Computed values

RPBE//r2SCAN+rVV10 gives the reaction 1/2 Cl2(g) → Cl(surface) on initially clean Ni(111) after adsorption of 19.2 Cl atoms per nm² (lateral cell area of 0.62 nm²) (remark: r2SCAN+rVV10 missed its lab check; a lower structure may exist; a rebuilt layer, which a real surface needn't reach; its electronic state is in doubt) a mean reaction energy (from zero up to this coverage) of -0.81 eV and a mean reaction energy (from 14.4 per nm² up to this coverage) of -0.69 eV.

r2SCAN+rVV10 predicts that the reaction O(surface) + 1/2 S2(g) → S(surface) + 1/2 O2(g) on InGaZnO$_4$ (amorphous, initially bare) after O → S substitution at 12.0 nm⁻² (lateral cell area of 1.16 nm²) (remark: not checked against measurements; a rebuilt layer, which a real surface needn't reach; one patch of a glass that a learned potential made; the slab may be too thin) has a mean reaction energy (from zero up to this coverage) of 0.85 eV.